First-principles data

With v2-sregTM, we obtain for orthorhombic Ni8Fe3Mn (F222, no. 22) an electronic DOS in a window of about ±0.4 eV centered on the Fermi energy of 0.843 states/eV per atom, a spin polarization around the Fermi energy of -53.25 % and a highest spin moment of any atom of 3.260 Bohr magnetons.

With r²SCAN+SOC, we obtain for a Cl(C) center in hexagonal GaV2C (P6_3/mmc, no. 194) (1 out of 8) (remark: doubtful: it includes the strain energy of another functional's geometry) an energy of substitution of 3.55 eV.

With r²SCAN+rVV10, we obtain for the (100) surface plane of tetragonal Zn2SnCdTe4 (I-4, no. 82) (13.0-Å-thick slab) (remark: doubtful: the cells may differ in a second way, such as a distortion that only some of them made, so their differences needn't come from the stated change) a CBM depth below vacuum of 4.18 eV.

With DFT-r2SCAN, we obtain for the (010) surface plane of monoclinic BiSn2SbTe5 (Cm, no. 8) (9.3-Å-thick slab) an ionisation energy of 4.56 eV.